First-principles data

HSE predicts that FePdS2 (P-6m2) (at 4 GPa) has a density of electronic states g(E) within roughly 0.2 eV on either side of the Fermi level of 0.307 states/eV per atom, a spin polarization near the Fermi level of 59.56 % and a maximum spin magnetic moment on a single atom of 2.974 μB. GGA-PBEsol gives Ti4Ru5Al (P4/mmm) (-2.4% uniaxial strain along [100]) a density of electronic states g(E) within roughly 0.2 eV on either side of the Fermi level of 0.257 states/eV per atom, a strain energy per atom of 10.71 meV/atom and a uniaxial stress σ (positive in tension) of -9.957 GPa. vdW-DF predicts that Co4PtNi (P-6m2) has a density of electronic states g(E) within roughly 0.2 eV on either side of the Fermi level of 0.783 states/eV per atom, a spin polarization near the Fermi level of -59.97 % and a maximum spin magnetic moment on a single atom of 1.712 μB. GGA-PBEsol predicts that cubic PbVO3 (on the lattice of BaVO3) has a density of electronic states g(E) within roughly 0.2 eV on either side of the Fermi level of 0.381 states/eV per atom, a spin polarization near the Fermi level of 19.15 % and a maximum spin magnetic moment on a single atom of 0.377 μB. DFT-LDA gives BaIrIn2 (Cmcm) (at 1 GPa) a density of electronic states g(E) within roughly 0.2 eV on either side of the Fermi level of 0.429 states/eV per atom. GGA-PBEsol predicts that MgPd5Sn (P4/mmm) has a density of electronic states g(E) within roughly 0.2 eV on either side of the Fermi level of 0.618 states/eV per atom, a modulus of rigidity (Hill average) of 46.42 GPa, a VRH Young's modulus of 125.7 GPa, an elastic stiffness coefficient c11 of 175.5 GPa, an elastic stiffness coefficient c12 of 116.0 GPa and an elastic stiffness coefficient c13 of 132.5 GPa. optB86b-vdW+SOC predicts that ordered W0.5Mo0.5Pt (Cmmm) has a density of electronic states g(E) within roughly 0.2 eV on either side of the Fermi level of 0.797 states/eV per atom. GGA-PBEsol predicts that CoRuP2 (P21/m) (+1% uniaxial strain along [010], other dimensions held) has a density of electronic states g(E) within roughly 0.2 eV on either side of the Fermi level of 0.368 states/eV per atom. N12 predicts that PdAu2Al4 (R-3m) has a density of electronic states g(E) within roughly 0.2 eV on either side of the Fermi level of 0.337 states/eV per atom. HSE predicts that Ba3Ag2Bi4 (C2/m) has a density of electronic states g(E) within roughly 0.2 eV on either side of the Fermi level of 0.161 states/eV per atom. OFR2 gives NbSn (I4/mmm) (+1.6% uniaxial strain along [001], other dimensions held) a density of electronic states g(E) within roughly 0.2 eV on either side of the Fermi level of 0.742 states/eV per atom and an average vF of 3.455 10⁵ m/s. r²SCAN gives Ru2NiSnSi2 (P4/mmm) (on the lattice of Ru2NiGeSi2) a density of electronic states g(E) within roughly 0.2 eV on either side of the Fermi level of 0.341 states/eV per atom, a polycrystalline Poisson's ratio ν (Hill average) of 0.363, a longitudinal wave velocity of the polycrystalline aggregate of 6.655 km s⁻¹, a polycrystalline transverse sound velocity of 3.090 km s⁻¹ and a Debye temperature ΘD from the average sound velocity of 448.3 K. r²SCAN gives ZrSc3N4 (Pm-3m) a density of electronic states g(E) within roughly 0.2 eV on either side of the Fermi level of 0.136 states/eV per atom. DFT-LDA predicts that 4H-Ag (P63/mmc) has a density of electronic states g(E) within roughly 0.2 eV on either side of the Fermi level of 0.278 states/eV per atom and an average vF of 13.59 10⁵ m/s. r²SCAN predicts that ordered Mg0.5Cd0.5CuTe2 (I-4m2) has a density of electronic states g(E) within roughly 0.2 eV on either side of the Fermi level of 0.547 states/eV per atom. GGA-PBEsol gives InGa3PBi3 (Pmm2) a density of electronic states g(E) within roughly 0.2 eV on either side of the Fermi level of 0.137 states/eV per atom.